TiVGaC (P-3m1) | r2SCAN | imaginary part of the interband dielectric function at 0.5 eV: 50 | imaginary part of the interband dielectric function at 0.75 eV: 38 | imaginary part of the interband dielectric function at 1 eV: 27 | imaginary part of the interband dielectric function at 1.25 eV: 25 | imaginary part of the interband dielectric function at 1.5 eV: 22 | imaginary part of the interband dielectric function at 2 eV: 23